DFT results

A complex of the B vacancy and the H interstitial in cubic BN (charge +1, spin 3/2, about C3v symmetry, nucleus: N with 4 B at 1.56 to 1.57 Å, 2.41 Å from the atom with the most spin, mean of 6 alike) was studied in DD-PBE0 on HSE06 geometries (remark: a state with opposed spins is lower; not HSE06's ground state), where its a_iso(¹⁴N) equals 2.40 MHz, its axial part b of the ¹⁴N hyperfine interaction (A∥ = a_iso + 2b) equals 1.18 MHz, its C_Q(¹⁴N) equals 0.45 MHz and its spin density integrated over the atom's Voronoi cell equals 0.054 electrons.
Within r2SCAN on HSE06 geometries, Y on Al's site next to a vacancy of Al in wurtzite AlN (space group P63mc) (charge -2, spin 1/2, about Cs symmetry, nucleus: N with 4 Al at 1.87 to 2.23 Å, 2.82 Å from the atom with the most spin) (remark: in a test radical the isotropic part was over 25% off the all-electron value) is found to have an a_iso(¹⁴N) of 10.9 MHz and an axial part b of the ¹⁴N hyperfine interaction (A∥ = a_iso + 2b) of 3.43 MHz.
Be on Ga's site next to Mn on Ga's site in wurtzite GaN (space group P63mc) (charge +1, spin 1, about Cs symmetry, nucleus: N with 1 Mn at 1.83 Å and 3 Ga at 2.02 to 2.04 Å, 1.83 Å from the atom with the most spin, mean of 2 alike) was studied in r2SCAN on HSE06 geometries (remark: in a test radical the isotropic part was over 25% off the all-electron value), where its a_iso(¹⁴N) equals -1.32 MHz and its axial part b of the ¹⁴N hyperfine interaction (A∥ = a_iso + 2b) equals -1.53 MHz.